hexagonal YCu2Al3 [P6/mmm, No. 191] / r2SCAN / electronic density of states near the Fermi level (within about 0.2 eV) 0.232 states/eV per atom
tetragonal MoGaSb [I4mm, No. 107] / TM / electronic density of states near the Fermi level (within about 0.2 eV) 0.158 states/eV per atom / average Fermi velocity 3.403 10⁵ m/s
MnP-type WP [Pnma], +4.5% biaxial strain in the (001) plane / WC / electronic density of states near the Fermi level (within about 0.2 eV) 0.515 states/eV per atom
TiV2Ru [F-43m] / WC / electronic density of states near the Fermi level (within about 0.2 eV) 1.151 states/eV per atom / average Fermi velocity 3.746 10⁵ m/s
Ni5In [P-62m], on the lattice of Cu5In / r2SCAN / electronic density of states near the Fermi level (within about 0.2 eV) 1.250 states/eV per atom / near-EF spin polarization -64.73 % / maximum local spin moment 0.714 μ_B
tetragonal HfCuNi [I4mm, No. 107] / r2SCAN+rVV10 / electronic density of states near the Fermi level (within about 0.2 eV) 0.360 states/eV per atom / average Fermi velocity 5.134 10⁵ m/s / orientationally averaged unscreened plasma frequency 4.442 eV / free-carrier plasma energy in the ab plane 4.704 eV / ωp ∥ c 3.867 eV / orientation-averaged ρλ product 14.01 10⁻¹⁶ Ω m²
B20 NiSi [P213], -1.2% uniaxial strain along [111] / r2SCAN / electronic density of states near the Fermi level (within about 0.2 eV) 0.308 states/eV per atom / strain energy 1.094 meV per atom / σ (uniaxial, tension positive) -2.408 GPa
hexagonal La3CoAl3Si2 [P-62m, No. 189] / HSE03 / electronic density of states near the Fermi level (within about 0.2 eV) 0.239 states/eV per atom